DFT results

Task: estimate the HSE06 hybrid DFT result for cubic Ir7Mo (space group Fm-3m, no. 225).
Answer: density of states within about 0.4 eV of the Fermi energy 0.577 states/eV per atom

Task: estimate the rev-vdW-DF2 result for monoclinic VTi2S4Te2 (space group C2/m, no. 12).
Answer: magnetization M 0.22 Bohr magnetons per atom

Task: estimate the r2SCAN meta-GGA result for cubic Sn4Pt3IrMn4 (space group P-43m, no. 215).
Answer: magnetization M 1.31 Bohr magnetons per atom

Q: What does DFT-LDA give for a sheet of CdZn2Se3?
A: The CBM depth below vacuum is 4.13 eV.

Q: What does r²SCAN+SOC give for a (100) slab of orthorhombic Ga3Pd (space group Cmcm, no. 63) (slab thickness = 5.1 Å) (remark: doubtful: it includes the strain energy of another functional's geometry)?
A: The E_surf is 0.89 J/m².

Task: estimate the HSE06 hybrid DFT result for Ge_O in zircon-type scandium vanadate (1/24 substitution) (remark: doubtful: it includes the strain energy of another functional's geometry).
Answer: substitution energy 6.38 eV

Q: What does GGA-PBEsol give for a (100) slab of tetragonal HfFeMnSi2 (space group I-4m2, no. 119) (slab thickness = 7.4 Å)?
A: The average nearest-neighbour interatomic distance is 2.377 Å, the slab thickness between the outermost nuclei is 5.961 Å and the shortest nearest-neighbor distance is 2.228 Å.

Task: estimate the HSE12s result for a (110) slab of tetragonal In4MgSr5 (space group P4/mmm, no. 123) (slab thickness = 5.7 Å).
Answer: WF 2.70 eV

Q: What does vdW-DF give for Re substituting for In in orthorhombic LaInO3 (space group Pnma) (1 in 8) (remark: doubtful: differences from other cells or methods may come from unequal k-meshes, smearings or other settings)?
A: The largest local spin magnetic moment μ_spin is 1.473 Bohr magnetons.

Task: estimate the GGA-PBEsol result for orthorhombic Ni3Fe2Hf (space group Imm2, no. 44).
Answer: enthalpy of formation -0.23 eV/atom

Task: estimate the HSE06 hybrid DFT result for a (001) slab of tetragonal NbTa4C4 (space group I4/m, no. 87) (slab thickness = 4.4 Å).
Answer: WF 3.39 eV

Task: estimate the DFT-LDA result for neutral Ni_Ge in hexagonal Ni2SrGe (space group P63/mmc, no. 194) (32-atom supercell).
Answer: density of states within about 0.4 eV of the Fermi energy 0.672 states/eV per atom

Q: What does r2SCAN meta-GGA give for Co_V (next to 6 N) in trigonal V2Zr4C3N3 (space group P3m1, no. 156) (1/6 substitution)?
A: The substitution energy is 2.39 eV.

Task: estimate the GGA-PBEsol result for orthorhombic GaSc4N5 (space group Immm, no. 71).
Answer: transverse elastic wave velocity in the polycrystal 5.411 km s⁻¹ and Θ_D (elastic) 804.8 K

Task: estimate the r2SCAN meta-GGA result for Au substituting for Cu in ScCuGa2 (space group Cmcm) (1 in 8).
Answer: substitution energy -0.38 eV

Q: What does r²SCAN+SOC give for neutral Va_Pd in tetragonal AuPd2 (space group I4/mmm, no. 139) (27-atom supercell)?
A: The density of states within about 0.4 eV of the Fermi energy is 1.119 states/eV per atom.